DFT results

monoclinic Ti$_5$ZrC$_3$ (C2/m) / DFT-r2SCAN / phonon-limited resistivity along the most conductive direction at room temperature: 36.27 μΩ cm
V3MoN4 (P-6m2) / DFT-PBEsol / phonon-limited resistivity along the most conductive direction at room temperature: 7.69 μΩ cm / ratio of the largest to the smallest principal resistivity: 1.41 / phonon-limited electrical resistivity at 77 K from the Ziman formula: 0.24 μΩ cm / phonon-limited (1/ρ)(dρ/dT) at room temperature: 0.525 % per K / Drude scattering time τ at room temperature: 39.5 fs / Drude plasma frequency ω$_p$ from PBEsol: 3.60 eV
trigonal Ni$_3$Ca$_2$LiH$_9$ (P$\bar{3}$m1) / DFT-PBEsol / phonon-limited resistivity along the most conductive direction at room temperature: 3.58 μΩ cm / ratio of the largest to the smallest principal resistivity: 1.06 / phonon-limited electrical resistivity at 77 K from the Ziman formula: 0.20 μΩ cm / phonon-limited (1/ρ)(dρ/dT) at room temperature: 0.686 % per K / Drude scattering time τ at room temperature: 46.7 fs / Drude plasma frequency ω$_p$ from PBEsol: 5.31 eV
cubic Be$_4$PdLi (F$\bar{4}$3m) / DFT-PBEsol / phonon-limited resistivity along the most conductive direction at room temperature: 12.13 μΩ cm / ratio of the largest to the smallest principal resistivity: 1.00 / phonon-limited electrical resistivity at 77 K from the Ziman formula: 0.69 μΩ cm / phonon-limited (1/ρ)(dρ/dT) at room temperature: 0.501 % per K / Drude scattering time τ at room temperature: 12.3 fs / Drude plasma frequency ω$_p$ from PBEsol: 5.73 eV
tetragonal Al$_4$CuLi (I4/mmm) / DFT-r2SCAN / phonon-limited resistivity along the most conductive direction at room temperature: 7.22 μΩ cm / ratio of the largest to the smallest principal resistivity: 1.71 / phonon-limited resistivity at 77 K from the Ziman formula (r2SCAN): 0.92 μΩ cm / temperature coefficient of the phonon-limited resistivity at room temperature in r2SCAN: 0.392 % per K / Drude momentum relaxation time at room temperature calculated with r²SCAN: 11.5 fs / r2SCAN plasma frequency: 7.13 eV
hexagonal Ga$_2$Rh$_3$Ca (P6/mmm) / DFT-r2SCAN / phonon-limited resistivity along the most conductive direction at room temperature: 8.35 μΩ cm / ratio of the largest to the smallest principal resistivity: 8.73 / phonon-limited resistivity at 77 K from the Ziman formula (r2SCAN): 4.22 μΩ cm / temperature coefficient of the phonon-limited resistivity at room temperature in r2SCAN: 0.346 % per K / Drude momentum relaxation time at room temperature calculated with r²SCAN: 8.5 fs / r2SCAN plasma frequency: 5.32 eV
ScTiB4 (P6/mmm), spin-orbit: if heavy / DFT-r2SCAN / phonon-limited resistivity along the most conductive direction at room temperature: 9.34 μΩ cm / ratio of the largest to the smallest principal resistivity: 1.89 / ρ$_{ph}$(77 K) from Ziman's formula (r2SCAN, with any SOC correction): 0.27 μΩ cm / temperature coefficient of the phonon-limited resistivity at room temperature (r2SCAN, with any spin-orbit correction): 0.554 % per K / electron Drude lifetime τ$_D$ at room temperature from r2SCAN, with spin–orbit correction if any: 23.5 fs / ħω_p (r2SCAN, incl. any SOC correction): 4.33 eV
tetragonal Y$_5$SeS$_4$ (I4/m) / DFT-PBEsol / phonon-limited resistivity along the most conductive direction at room temperature: 22.79 μΩ cm / ratio of the largest to the smallest principal resistivity: 1.17 / phonon-limited electrical resistivity at 77 K from the Ziman formula: 4.42 μΩ cm / phonon-limited (1/ρ)(dρ/dT) at room temperature: 0.357 % per K / Drude scattering time τ at room temperature: 5.6 fs / Drude plasma frequency ω$_p$ from PBEsol: 5.86 eV